1. Li2ZnGe [F-43m]: r2SCAN+rVV10 lattice parameter along the a axis 6.076 Å [measured: a = 6.114 Å (cubic, single crystal, 173 K, single-crystal X-ray diffraction)]